{"compound": "orthorhombic Fe₃Al₂Si₄ (010)/orthorhombic Co₂Si (001) junction", "method": "r2SCAN+rVV10", "ideal work of separation [J/m²]": 4.32, "minimum atom–atom distance between film and substrate [Å]": 2.26, "contact potential difference Φ(film) − Φ(substrate) [eV]": -0.77}
{"compound": "crystalline TaC electrode on a-Al₂O₃, with 4.5 O/nm² at the interface", "method": "r2SCAN meta-GGA", "remark": "a learned potential made the glass", "separated-electrode WF [eV]": 6.767}
{"compound": "1L-arsenene/1L-SnS₂", "method": "r2SCAN+rVV10 with HSE06 band edges", "conduction band offset of the top layer with respect to the bottom layer [eV]": 1.366}
{"compound": "VIr3 on InAs(001)", "method": "r2SCAN with HSE06 band edges", "remark": "this method failed its lab check", "barrier height Φ_Bn [eV]": -0.57, "barrier height Φ_Bp [eV]": 0.82}
{"compound": "Sr(001) on Ti2N(110) (anti-rutile structure)", "method": "r2SCAN+rVV10", "ideal work of separation [J/m²]": 1.48, "work of adhesion (capped at twice the metal surface energy) [J/m²]": 0.84, "Young contact angle θ_Y [°]": 0, "film–substrate separation [Å]": 2.19}
{"compound": "W (110) on a LaPO₄ (001) substrate", "method": "r2SCAN+rVV10", "remark": "this method failed a lab check: a work of adhesion's change between two substrates", "ideal work of separation [J/m²]": 1.12, "work of adhesion (capped at twice the metal surface energy) [J/m²]": 1.12, "Young contact angle θ_Y [°]": 135}
{"compound": "CuAu(101) on TaN(10−11) (ε-TaN structure)", "method": "r2SCAN+rVV10", "ideal work of separation [J/m²]": 2.71, "work of adhesion (capped at twice the metal surface energy) [J/m²]": 2.71, "film–substrate separation [Å]": 1.65}
{"compound": "orthorhombic TiSi (210)/cubic BAs (110) junction", "method": "r2SCAN+rVV10", "minimum atom–atom distance between film and substrate [Å]": 2.10, "interface dipole [eV]": -0.35}
{"compound": "orthorhombic Cu₃Sn (001) on top of tetragonal AlGaAs₂ (001) [zincblende (100)]", "method": "r2SCAN+rVV10 with HSE06 band edges", "remark": "this method failed a lab check: a barrier's change between two metals on one substrate", "barrier height Φ_Bn [eV]": 1.16, "barrier height Φ_Bp [eV]": 0.59}
{"compound": "cubic TbHg (110)/TiSi₂ (021) (Cmcm) junction", "method": "r2SCAN+rVV10", "ideal work of separation [J/m²]": 2.46, "minimum atom–atom distance between film and substrate [Å]": 2.58, "contact potential difference Φ(film) − Φ(substrate) [eV]": -1.26}
{"compound": "largely disordered SrTi electrode on a-HfO₂, with 4.5 O/nm² at the interface", "method": "r2SCAN meta-GGA", "remark": "a learned potential made the glass", "separated-electrode WF [eV]": 2.884}
{"compound": "W (110) on a LaOCl (001) substrate", "method": "r2SCAN+rVV10", "remark": "this method failed a lab check: a work of adhesion's change between two substrates", "ideal work of separation [J/m²]": 0.60, "work of adhesion (capped at twice the metal surface energy) [J/m²]": 0.60, "Young contact angle θ_Y [°]": 148}